First-principles data

According to RPA@r²SCAN, ScAgSe2 (P3m1) has an energy of formation of -1.2 eV/atom.
According to HSE06, Mg3Zn5Ge4 (P-43m) has an energy of formation of -0.1 eV/atom.
According to r²SCAN+SOC, BaSrCd2Zn2 (P-3m1) has an energy of formation of -0.3 eV/atom.
According to PBEsol, SrSnSSe (Pmm2) has an energy of formation of -1.3 eV/atom.
According to PBEsol, Rb2RuClBr5 (I4mm) has an energy of formation of -1.1 eV/atom.
At the HSE06 level, Ru4NiPdAl4 (Amm2) shows an energy of formation of -0.5 eV/atom.
At the WC level, Y2Se3 (C2/m) (remark: doubtful: it includes the strain energy of another functional's geometry) shows an energy of formation of -1.9 eV/atom.
At the r2SCAN level, Cu3AgIn (Cm) shows an energy of formation of 0.1 eV/atom.
At the HSE06 level, SrCuSF (P4/nmm) shows an energy of formation of -2.2 eV/atom.
According to RPA@r²SCAN, NaAlTe2 (P-3m1) has an energy of formation of -0.8 eV/atom.
At the SOGGA11 level, HfRuCu4 (F-43m) shows an energy of formation of -0.1 eV/atom.
According to PBEsol, GeNi3Si2 (P4mm) has an energy of formation of -0.3 eV/atom.
According to LDA, CaZn2GeSi (I-4m2) has an energy of formation of -0.3 eV/atom.
At the MS2 level, Ti3AlCo4 (Im-3m) (remark: doubtful: it includes the strain energy of another functional's geometry) shows an energy of formation of -0.6 eV/atom.
At the HSE06 level, Ta6PdSb (Pm-3) (remark: doubtful: it includes the strain energy of another functional's geometry) shows an energy of formation of -0.1 eV/atom.
According to N12, LuYTa2O8 (P2) (remark: doubtful: it includes the strain energy of another functional's geometry) has an energy of formation of -3.2 eV/atom.